Formula & Case & Theory & Remark & Harmonic wavenumber [cm-1] \\
\hline
α-cristobalite SiO2(101) with 4.9 single silanols per nm² & band of the Si-O stretch of OH bonded to Hf and Si (one mode per cell) at the reacting site before the step O-HfCl3* + iPrOH → O-HfCl2(OiPr)* + HCl (earlier: HfCl4 binds at O-H and loses Cl as HCl), 1.6 nm² cell & PBEsol & such values missed their lab check in r2SCAN+rVV10; less sure, as it couples to atoms that were held & 809 \\